The (11-20) surface of InSn (P-6m2) (14.6 Å film) was studied in HSE12 (remark: doubtful: it includes the strain energy of another functional's geometry), where its specific surface energy equals 0.39 J/m^2.
Within r²SCAN+D3(BJ)-ATM, the (11-20) surface of RbScTe2 (R-3m) (6.4 Å film) is found to have a specific surface energy of 0.53 J/m^2.
Within r2SCAN, the (100) facet of Al2Ni (C2/m) (19.2 Å thick film) is found to have a specific surface energy of 1.15 J/m^2.
The (11-20) facet of AgCs3K2Sb2 (R-3m) (9.3 Å thick film) was studied in PBEsol, where its specific surface energy equals 0.31 J/m^2.
The (110) surface of Hf5MnRh4 (P4/mmm) (9.0 Å film) was studied in r2SCAN, where its specific surface energy equals 1.64 J/m^2.
Within r2SCAN, the (010) facet of O3SnTi (P2_1/m) (7.5 Å thick film) is found to have a specific surface energy of 0.49 J/m^2.
The (11-20) facet of Co2Ni7 (P-31m) (6.4 Å thick film) was studied in LDA (remark: doubtful: it includes the strain energy of another functional's geometry), where its specific surface energy equals 3.23 J/m^2.
Within WC, the (001) facet of cobalt phosphoselenide (CoPSe) (Pbca) (11.1 Å thick film) (remark: doubtful: it includes the strain energy of another functional's geometry) is found to have a specific surface energy of 0.85 J/m^2.